r²SCAN gives Ra5Ba [Cmmm] a volume of 71.5 Å³ per atom.

HSE06 predicts that KCl2F [R3m] (remark: without LO-TO splitting) has a highest zone-center phonon frequency of 436 cm⁻¹.

r²SCAN predicts that Pt4Be3 [I41/amd] has a net magnetic moment of 0.00 μB per atom.

r²SCAN gives orthorhombic hydrogen chloride a density of 1.51 g/cm³ and an energy above competing phases of -530 meV/atom. In the lab, it shows a density of 1.507 g/cm³ (rhombic, 81 K).

r²SCAN predicts that K2Li2ZrSe4 [C222] has a formation energy of -1.49 eV per atom.

r²SCAN gives LiAgO [P-6m2] a formation energy of -1.02 eV per atom.

r²SCAN predicts that α-sodium hydroxide (remark: without LO-TO splitting) has a highest zone-center phonon frequency of 3771 cm⁻¹.

r²SCAN predicts that Sr2ZrO4 [Pbca] has a mean mass of the heavier carrier of 4.43 mₑ and a ratio of the heavier carrier's mean mass to the lighter one's of 6.28.